Computed values

DFT-r2SCAN predicts that HfRu2B2 (I4/mmm) (at 8 GPa) has a lattice parameter along the a axis of 3.694 Å, a unit-cell parameter c of 8.553 Å, a ρ_calc of 11.44 g/cm3, a mean NN distance of 2.173 Å, a min. Hf–1NN distance of 2.768 Å and a largest Hf–ligand distance in the first coordination shell of 2.826 Å.
EAM (force field) predicts that Ti8Mo2CoNi (I4/mmm) has an elastic stiffness coefficient c44 of 86.20 GPa, a Hill-averaged Poisson ratio of 0.339, a longitudinal wave velocity of the polycrystalline aggregate of 5.768 km/s, a transverse acoustic velocity vT in polycrystalline form of 2.849 km/s and a θD from the mean sound velocity of 376.9 K.
r2SCAN+rVV10 gives TiNiSi4 (R-3m) an atomic volume of 14.5 Å^3/atom.
r2SCAN+SOC gives AgCdBi (C2/m) a DOS within ~0.2 eV of EF of 0.251 states/eV per atom.